r2SCAN+D3(BJ) predicts that an atomically thin sheet of MgPSe3 (space group R-3, #148) (2 ML) has an electron affinity of 3.8 eV.

r2SCAN+rVV10 predicts that a sheet of In2SeS (space group Imm2) (2 layers) has an electron affinity of 4.5 eV.

r²SCAN gives a (11-20) slab of BaIrPdO6 (barium iridium palladium oxide) (space group P312, #149) (d_slab = 5.2 Å) (remark: doubtful) an electron affinity of 5.9 eV.

vdW-DF3-opt2 gives the (11-20) surface of Sr2AuN (space group R3m) (7.6 Å film) an electron affinity of 2.3 eV.

WC gives the (110) surface of SnSi2Ge3 (space group Cmc21) (7.9 Å film, hydrogen-capped) an electron affinity of 3.3 eV.

r²SCAN predicts that a (11-20) slab of Al4PAsSb2 (space group P3m1, #156) (d_slab = 10.3 Å) has an electron affinity of 3.8 eV.

r2SCAN+D3(BJ) predicts that an atomically thin sheet of Sn2GeSe6 (space group C2/m, #12) (2 ML) has an electron affinity of 5.5 eV.

HISS+SOC gives a (010) slab of AuSnInSe3 (gold tin indium selenide) (space group Cmcm, #63) (d_slab = 13.9 Å) an electron affinity of 3.8 eV.

LDA gives a (001) slab of Ba2GeO4 (space group I4/mmm, #139) (d_slab = 19.4 Å) an electron affinity of 1.1 eV.

PBEsol predicts that a (110) slab of FrTlCl3 (francium thallium chloride) (space group Fm-3m, #225) (d_slab = 11.7 Å) has an electron affinity of 5.2 eV.

LAK gives a (001) slab of Ru2GeSi (space group P21, #4) (d_slab = 9.5 Å) an electron affinity of 4.5 eV.

LDA predicts that a (100) slab of AgLaOSe (space group P4/nmm, #129) (d_slab = 6.1 Å) has an electron affinity of 3.3 eV.

vdW-DF3-opt1 gives a (11-20) slab of Zn2HgS2Se (space group R3m, #160) (d_slab = 3.9 Å) an electron affinity of 4.0 eV.

HSE06 gives a (101) slab of Rb2OsO4 (rubidium osmium oxide) (space group I-42m, #121) (d_slab = 5.1 Å) an electron affinity of 1.8 eV.

r²SCAN predicts that a (100) slab of Ga3NP2 (space group I-4m2, #119) (d_slab = 3.6 Å) has an electron affinity of 3.9 eV.

WC gives an atomically thin sheet of GaSe (gallium selenide) an electron affinity of 3.7 eV.

PBEsol+D3(BJ) predicts that a (110) slab of CdGeN2 (space group I-42d, #122) (d_slab = 3.5 Å) has an electron affinity of 4.1 eV.

r2SCAN+D4 gives a (010) slab of Al2Ga3N2P3 (space group Cm, #8) (d_slab = 7.1 Å) an electron affinity of 3.6 eV.

PBE0@PBE gives a (010) slab of Al3PAs2 (space group Imm2, #44) (d_slab = 11.9 Å) an electron affinity of 3.8 eV.

PBEsol gives an atomically thin sheet of Sn4HfSSe9 (remark: doubtful) an electron affinity of 5.6 eV.

HISS predicts that an atomically thin sheet of MoWSSe3 (space group P2/m, #10) (1L) (remark: doubtful) has an electron affinity of 3.6 eV.

r2SCAN+D3(BJ) predicts that the (100) surface of In4GaAs2Sb3 (space group I-4m2) (6.7 Å film) has an electron affinity of 4.5 eV.

r²SCAN predicts that a (100) slab of CaAl2Te4 (calcium aluminum telluride) (space group P4/nbm, #125) (d_slab = 4.0 Å) has an electron affinity of 3.3 eV.

r²SCAN predicts that a (101) slab of Li4IrO4 (lithium iridium oxide) (space group I4/m, #87) (d_slab = 9.8 Å) (remark: not the ground state) has an electron affinity of 3.3 eV.

r²SCAN predicts that a (11-20) slab of NiAu2Sb6 (nickel gold antimonide) (space group P-31m, #162) (d_slab = 6.8 Å) has an electron affinity of 4.9 eV.

PBEsol gives an atomically thin sheet of HfS2 (hafnium sulfide) an electron affinity of 5.2 eV.

HSE06 predicts that a (11-20) slab of NaAg2TlSe2 (sodium silver thallium selenide) (space group P-3m1, #164) (d_slab = 11.1 Å) has an electron affinity of 3.8 eV.

PBEsol+D3(BJ) gives a (11-20) slab of InCdSbS (space group R3m, #160) (d_slab = 8.8 Å) an electron affinity of 3.8 eV.

HSE06 predicts that a (010) slab of NiWO4 (nickel tungsten oxide) (space group P21/c, #14) (d_slab = 7.0 Å) has an electron affinity of 5.6 eV.

HSE06 predicts that a (010) surface slab of ScAlO3 (scandium aluminum oxide) (thickness: approx. 8 Å, indexing: ordered cell, substitution: Y for outermost Sc) has an electron affinity of 1.3 eV.

PBEsol gives a (110) slab of BaHfSe3 (barium hafnium selenide) (space group Cmcm, #63) (d_slab = 10.0 Å) an electron affinity of 3.9 eV.

HSE12 gives the (110) surface of KAuC2 (space group P4/mmm) (9.0 Å film) an electron affinity of 2.5 eV.